Compound; Case; Theory; Remark; C_Q(²H) [MHz]; Asymmetry parameter of the nuclear quadrupole interaction
amorphous InGaZnO4 of low density (4.75 g/cm³); "H atom (of a hydroxyl; nearest O at 0.964 and 3.01 Å; its O has Ga at 1.88 Å (which has 3 O), In at 2.21 Å (6 O)) at an O vacancy holding two H (charge +2; as one H on metal and a hydroxyl; the missing O was bonded to 1 In, 1 Ga and 1 Zn; nearest metals Ga at 1.8 Å, In at 2.1 Å, Zn at 2.6 Å, Ga at 3.1 Å and Zn at 3.8 Å)"; r2SCAN meta-GGA; "such values missed their lab check, which had only other elements; a learned potential made the glass"; 0.306; 0.08